DFT results

DFT (PBEsol) predicts that Nb8Mn3Fe5 (space group Pm-3m) has an average volume per atom of 13.9 Å³/atom.
r²SCAN+SOC gives a neutral vacant In site (VIn) (site 1 of 4) in MgY$_2$In$_9$ (space group #123) (periodic cell with 24 atoms) a density of electronic states g(E) within roughly 0.4 eV on either side of the Fermi level of 0.421 states/eV per atom.
hybrid DFT (HSE06) gives the (11-20) face of lithium antimonate (space group #167) (film thickness 10.4 Å) an EA of 5.74 eV.
HISS gives the (100) surface of LaPt2Ge (space group Pnma) (11.4 Å film) a calculated E$_g$ of 0.00 eV.
r²SCAN+SOC gives the (10-10) face of Mg$_3$Y$_3$Pt$_2$Al (space group #189) (film thickness 6.4 Å) a surface energy σ of 1.29 J/m2.
hybrid DFT (HSE06) gives a slab model of the (100) surface of AgZn$_2$GaS$_4$ (thickness ≈ 11 Å, indexed as {110} in the underlying tetragonal cell) a calculated E$_g$^dir of 2.676 eV.
DFT (r2SCAN) predicts that V2WMoSi8 (space group P2/m) has a density of electronic states g(E) within roughly 0.4 eV on either side of the Fermi level of 0.309 states/eV per atom.
DFT (PBEsol) gives a substitutional Hf impurity at the Ti site (HfTi) (3-fold site) in Ti$_8$SiC$_3$ (space group #166) (on 1 of 16 sublattice sites) a substitutional energy of -0.35 eV.
r²SCAN+SOC predicts that the (10-10) face of Mg$_3$Y$_3$PtPd$_2$ (space group #189) (film thickness 6.3 Å) has an electron work function of 3.15 eV.
DFT (PBEsol) predicts that a (110) film of Ti5Ru3 (about 9 Å thick, with Ni for the outermost Ru) has an average nearest-neighbor distance ⟨d$_{NN}$⟩ of 2.472 Å, a thickness d from the bottommost to the topmost atom of 6.461 Å and a distance from a substituted site to the nearest host atom in the film of 2.426 Å.
DFT (PBEsol) predicts that the (110) face of CaBi (space group #123) (film thickness 13.1 Å) has a density of electronic states g(E) within roughly 0.2 eV on either side of the Fermi level of 0.478 states/eV per atom.
DFT-LDA gives TaGaOBr$_2$Cl$_2$ (space group #1) (remark: doubtful: it includes the strain energy of another functional's geometry) an energy of mixing ΔE$_{mix}$ (reference states: TaGaOCl$_4$ and TaGaOBr$_4$, both in space group C2) of 5.028 meV/atom.